Computed values

We ran r2SCAN meta-GGA on Ca5YZn6 [Cmmm] and found that its ω_p is 4.8 eV, its root mean square electron velocity on the Fermi surface is 0.59 ×10⁶ m/s, its spin-summed density of states at the Fermi energy is 0.60 per eV per atom, its electron-phonon coupling parameter λ_ep is 0.45, its electron-phonon coupling parameter for transport is 0.49 and its λ_tr-weighted median phonon energy is 9.6 meV.

When holes in Cu3AsSe2S2 [C2] is calculated with r2SCAN + spin-orbit coupling (remark: The undoped crystal's own electrons and holes change the coefficient by 10 μV/K or more up to 10²¹ per cm³ at 300 K, up to 10²¹ at 600 K and up to 10²¹ at 900 K, and the second set's often at heavier doping and lower temperature too. Those values hang on the overlap, and on giving electrons and holes the same relaxation time. r2SCAN can close a real gap. HSE06 gives these bands a gap of 0.21 eV), the thermopower at 300 K for a doping level of 1e+18 cm⁻³ is 29 μV/K, the thermopower at 300 K for a doping level of 1e+19 cm⁻³ is 29 μV/K, the thermopower at 300 K for a doping level of 1e+20 cm⁻³ is 33 μV/K and the thermopower at 300 K for a doping level of 1e+21 cm⁻³ is 39 μV/K.

When BaGd2Te4 [Pnma] (at 600 K) is calculated with r2SCAN+rVV10, the median v_g (heat carriers, lowest-κ direction) is 0.98 km s⁻¹ and the κ-weighted median phonon lifetime for transport along the least conductive direction is 8.3 ps.

We ran r2SCAN+rVV10 and r2SCAN on Ga2AlTe3 [C2/m] and found that its wavenumber of the most intense infrared band is 268 cm^-1, its absolute infrared intensity of the most intense band is 226 km/mol, its ΣI_IR is 871 km/mol and its max. polar LO freq. is 382 cm^-1.

When holes in SrCa3Sn2 [Pmc21] is calculated with HSE06 + spin-orbit coupling, the thermopower at 600 K for a doping level of 1e+18 cm⁻³ is 478 μV/K, the thermopower at 600 K for a doping level of 1e+19 cm⁻³ is 326 μV/K, the thermopower at 600 K for a doping level of 1e+20 cm⁻³ is 148 μV/K and the thermopower at 600 K for a doping level of 1e+21 cm⁻³ is 40 μV/K.

When V3O3(PO4) [R3m] is calculated with r2SCAN+U and HSE06 (remark: has imaginary modes), the high-frequency dielectric constant is 3.97, the RI is 1.99, the refractive index anisotropy (Δn) is 0.058, the normal-incidence reflectance below the band gap is 0.110, the electronic polarizability α_e is 15.3 Å³ per formula unit and the max. polar LO freq. is 1169 cm^-1.

We ran HSE06 + spin-orbit coupling on hole-type charge carriers in BaCl2·H2O [Pnma] and found that its thermopower at 600 K for a doping level of 1e+18 cm⁻³ is 708 μV/K, its thermopower at 600 K for a doping level of 1e+19 cm⁻³ is 510 μV/K, its thermopower at 600 K for a doping level of 1e+20 cm⁻³ is 315 μV/K and its thermopower at 600 K for a doping level of 1e+21 cm⁻³ is 144 μV/K.

When mobile electrons in valentinite (antimony(III) oxide) is calculated with HSE06 + spin-orbit coupling, the thermopower at 900 K for a doping level of 1e+18 cm⁻³ is -619 μV/K, the thermopower at 900 K for a doping level of 1e+19 cm⁻³ is -422 μV/K, the thermopower at 900 K for a doping level of 1e+20 cm⁻³ is -234 μV/K and the thermopower at 900 K for a doping level of 1e+21 cm⁻³ is -94 μV/K.

We ran HSE06 + spin-orbit coupling on Sr3BiN [Pm-3m] and found that its thermopower S (undoped, T = 300 K) is 264 μV/K, its thermopower S (undoped, T = 600 K) is 116 μV/K and its thermopower S (undoped, T = 900 K) is 52 μV/K.

We ran r2SCAN meta-GGA on Sr2Ti6O11N2 [Cm] and found that its high-frequency dielectric constant is 5.48, its ionic contribution to the dielectric constant is 28.5, its RI is 2.34, its refractive index anisotropy (Δn) is 0.152, its normal-incidence reflectance below the band gap is 0.161 and its electronic polarizability α_e is 37.5 Å³ per formula unit.

We ran r2SCAN meta-GGA on γ-CuBe and found that its electron-phonon coupling parameter λ_ep is 0.32, its share of the total EPC constant due to the three lowest-frequency phonon branches is 57 %, its SC transition temperature (Tc) is 0.00 K, its T_c (anisotropic) is 0.00 K, its renormalized Sommerfeld coefficient γ_0(1 + λ_ep) is 1.5 mJ/(K² mol of formula units) and its spin-summed density of states at the Fermi energy is 0.23 per eV per atom.

We ran r2SCAN+U and HSE06 on SrFe2(PO4)2 [P21/c] and found that its max. polar LO freq. is 1162 cm^-1.